[LAK on r²SCAN geometries] melt-quenched amorphous InGaZnO₄ (quench rate 3 K/ps), O atom (bonded to 1 In, 1 Ga and 2 Zn; to 1 In and 3 Zn without the defect; 1.83 Å from the defect) at an O vacancy (charge 0; the missing O was bonded to 1 In, 1 Ga and 1 Zn; nearest metals In at 1.7 Å, Zn at 2.0 Å, Ga at 2.1 Å, Zn at 2.8 Å and Ga at 3.1 Å) (remark: such values missed their lab check; a learned potential made the glass; it may ionize in a larger cell): quadrupole coupling C_Q of ¹⁷O = -2.79 MHz